Calculated properties

We ran B3LYP-D4/C-PCM with no outer waters on aqueous [Ga(SO3)(H2O)5]⁺ (octahedral, singlet, ligand bound by 1 O; ligand, in any protonation state: sulfite) and found that its Ga-O(ligand) coordination bond length is 1.915 angstrom, its shortest Ga–OH2 bond length is 2.001 angstrom and its greatest gallium–oxygen bond length to an aqua ligand is 2.034 angstrom.